DFT results

With r²SCAN+rVV10, we obtain for vacancy-compensated Sr-doped HfO2 (monoclinic, P21/c) with 6.25% Sr on cation sites and 3.12% vacancies on O sites (in-plane lattice fixed to the polar phase's (001) plane at -2% biaxial strain, most stable orientation of this phase, one Hf30Sr2O62 special quasirandom structure) a Sr effective coordination number of 5.7, a mean bond length around Sr of 2.393 Å, a Hf effective coordination number of 6.4, a mean bond length around Hf of 2.102 Å, an O effective coordination number of 3.3 and a mean bond length around O of 2.107 Å.

With BEEF-vdW on rev-vdW-DF2 geometries, we obtain for an ordered monolayer of the alcohol C18H38O (R-OH → RO* + H*, R = octadecyl, H* on a surface anion) on clean α-Al2O3(0001) surface (3.41 × 10¹⁴ molecules/cm², 2 per cell) (remark: this kind of calculation missed its lab check; such changes were mostly too negative) a ΔWF upon coating (vacuum-level offset, band bending not included) of 0.34 eV.

Calculations on Si-O bond breaking by OH⁻ (aqueous, SiO_xN_y cluster model Si(NHSiH3)(OSiH3)(OH)-OSiH3) (3 additional explicit water molecules, 1 M etchant, associative mechanism) with PBE0-D3(BJ)/SMD//B3LYP-D4 (remark: this method missed its lab check; the change with temperature is unreliable) yield a log10(k_Eyring/s⁻¹) per bond at 80 °C with 1 mol/L etchant of 4.8.

With RPBE + defect scattering theory, we obtain for a carbon-for-aluminum substitution in tetragonal Al3Hf (I4/mmm) (Wyckoff position 2b (Al), D0_22 phase) (remark: not checked against measurements) a Tr(Δρ_0)/(3c) (c → 0) of 29.6 μΩ cm per at.%.

With PBE0-D3(BJ)//ωB97X-D3(BJ), we obtain for an intermediate of the gas-phase ligand exchange MoO2F2 + AlCl3 → MoO2ClF + AlCl2F (singlet, with both the old and the new bonds) (remark: not checked against measurements) a relative enthalpy at 298 K (vs. separated reactants) of -99.3 kJ/mol.

With r²SCAN, we obtain for a stack of amorphous Ta2O5 between TiN(001) electrodes (interface 2) (remark: one small model of the interface; the same calculation in HSE06 failed its lab check) a SBH for electrons at the metal/oxide contact of 0.62 eV.

With r²SCAN with HSE06 band edges, we obtain for the titanium interstitial in monoclinic B4C (tetraboron carbide) (Cm) (remark: a lower state may be missing; less sure for a partly filled d or f shell; the host's gap may be too narrow) a transition level ε(−1/−2) measured from the VBM of 3.43 eV and a transition level ε(−1/−2) measured down from the CBM of 0.37 eV.

With LDA + Kubo-Greenwood on PBEsol geometries, we obtain for anti-site disordering in tetragonal Al3Zr (zirconium trialuminide) (I4/mmm) (D0_23 structure, long-range order parameter S = 0.00 (1 = ordered, 0 = random), static lattice, orientationally averaged) (remark: not checked against measurements; the lattice partly rebuilt itself on relaxing; a cell changed shape, which a film might not allow) a ρ_res of 129 micro-ohm cm.

With harmonic transition-state theory on optB88-vdW//rev-vdW-DF2, we obtain for the conversion of Al(N(CH3)2)2* and TiBr4* to Al(N(CH3)2)2Br* and TiBr3* on aluminum-terminated γ-TiAl(110) (remark: the same calculation in rev-vdW-DF2 missed its lab check on barriers; the program warned about an electronic state; close to its periodic image, so may depend on the cell's size) a log10(k_rev/s⁻¹) at 300 °C, per site at unit coverages of 10.5.

With PBE0-D3(BJ) on r²SCAN+rVV10 geometries, we obtain for the reaction P=O + HF → P(F)-OH of one molecule with one P=O bond in Si32P4O74 model of phosphosilicate glass with one phosphorus atom per eight silicon atoms (single site picked for low TS energy, d(P=O) = 1.46 Å, attacked P coordination 4 O, double-bond O coordination 1 P) (remark: barely checked against measurements; the glass is a bond-switching model; other bonds change too; probably about 0.2 eV too low, to judge by coupled cluster on molecules; the highest of 2 saddles) a TS energy (relative to the isolated molecule and bare glass) of 0.18 eV and a ΔE‡ relative to the molecule's lowest minimum beside the bond of 0.66 eV.

With HSE06-D3(BJ)//r²SCAN+rVV10, we obtain for the etch step (*Si)SiCl3 + *Si-Cl → *Si-*Si + SiCl4(g) (SiCl4 leaving, with a neighbour's Cl; once the site has reacted with 2 Cl2) on (2×1) Si(100) with Cl on every dimer atom, one each (A = 1.18 nm² per surface cell) (remark: r2SCAN+rVV10 missed its lab check on desorption; a better way to the gas may need less; includes the strain of a crowded layer) a desorption energy (E_des) of the gas-phase product of 0.29 eV.

Calculations on MoOF4 adsorbed on a full inhibitor layer of bis(dimethylamino)dimethylsilane (bound by SiMe2(NMe2)2 → SiC4H12N* + C2H6N*; 1.1 per nm²), less one molecule per cell, on clean TiN(100) (slab cell with a surface area of 1.78 nm²) with r²SCAN+rVV10 (remark: its electronic state is in doubt) yield a closest approach of the molecule's F to any surface Ti atom of 2.00 Å, a closest approach of the molecule's Mo to any surface N atom of 2.09 Å, a Δz of the precursor's Mo from the undisturbed layer's top heavy atom, positive above it of -0.9 Å and a total Bader charge of the adsorbed molecule of -1.56 e.

With r²SCAN+rVV10//rev-vdW-DF2, we obtain for SiO_ads → O_ads + Si_ads on the (211) surface of iridium (remark: not checked against measurements) a surface reaction energy ΔE, each adsorbate in its own cell of 0.06 eV.

Calculations on an N atom (in C2H6N; bonded to 2 C, and to Ru of the surface) of reacted W(NtBu)2(NMe2)2 (split into C10H24N3W (on Ru) and C2H6N (on Ru)) on uncovered (0001) face of ruthenium (adsorbed at a surface density of 0.63 × 10¹⁴ per cm²) with r²SCAN on r²SCAN+rVV10 geometries (remark: other products may be lower) yield a Bader charge on N in the ground state of -1.12 e, a q_Bader(N) with the core hole (hole charge included) of -1.15 e and a Bader electrons gained by the adsorbate upon core-hole creation (overestimates the charge transfer) of 0.70.

Calculations on the reaction O-H* + HfCp2Cl2 → O-Hf(C5H5)2Cl* + HCl (HfCp2Cl2 = dichlorobis(cyclopentadienyl)hafnium) on amorphous HfO2 with 6.7 OH per nm² (1.19 nm² cell) with HSE06-D3(BJ)//r²SCAN+rVV10 (remark: r2SCAN+rVV10 missed its lab check on barriers; one patch of a glass that a learned potential made) yield an activation barrier from the adsorbed state of 0.90 eV and an E_TS relative to the separated reactants of -0.80 eV.

With transition-state theory on optB88-vdW//r²SCAN+rVV10, we obtain for the reaction Mo(PhEt)2 → Mo(PhEt)* + PhEt* (Mo(PhEt)2 = bis(ethylbenzene)molybdenum) at a full inhibitor layer of butylphosphonic acid (bound by BuPO3H2 → PC4H10O3* + ½ H2; 5.9 per nm²) on clean (110) facet of Mo (cell footprint 1.54 nm², gas pressure set to 10 Pa) (remark: not checked against measurements; a structure isn't fully relaxed; a surface atom is drawn up, over an unknown barrier; from a constrained structure, not a true saddle; its electronic state is in doubt; the final products' energy is unknown; with estimated vibrations) a log10 of the net rate per site in s⁻¹ at 150 °C, ignoring competing reactions of -96.7, a log10 of the net rate per site in s⁻¹ at 250 °C, ignoring competing reactions of -78.4 and a log10 of the net rate per site in s⁻¹ at 350 °C, ignoring competing reactions of -66.0.